formula, system, method, remark, electric quadrupole coupling constant C_Q of the O-17 nucleus [MHz], η (EFG)
InGaZnO4 with an amorphous structure, "O atom (of a hydroxyl; neighbours Zn at 2.04 Å (which has 4 O), In at 2.10 Å (4 O); H at 0.992 Å; 0.99 Å from the defect) at interstitial H (charge -1; as a hydroxyl; nearest metals Zn at 2.6 Å, Ga at 2.7 Å, In at 2.7 Å, Zn at 2.8 Å and Ga at 2.8 Å)", LAK on r²SCAN geometries, "such values missed their lab check; a learned potential made the glass; metals trap two of the electrons, and in HSE06 such forms are almost never as stable as charge +1", 6.45, 0.64